* hexagonal Cr5Si3: r²SCAN+rVV10 magnetic moment 0.3 μB/atom
* IrTaO5 [Pmma]: r²SCAN+rVV10 magnetic moment 0.0 μB/atom
* K3AgTe2 [Ibam]: r²SCAN magnetic moment 0.0 μB/atom
* Mg2FeV4O2(PO4)4(OH)2 [P-1]: r²SCAN+U (remark: the magnetic order is undecided) magnetic moment 0.4 μB/atom
* VMn3Al2C2 [P63/mmc]: r²SCAN (remark: the magnetic order is undecided) magnetic moment 0.9 μB/atom
* Cu4SnTe4 [P-1]: r²SCAN+rVV10 magnetic moment 0.0 μB/atom
* SrCr3Si [P21/m]: r²SCAN magnetic moment 0.0 μB/atom
* La2Co3O7 [P21]: r²SCAN (remark: the magnetic order is undecided) magnetic moment 0.0 μB/atom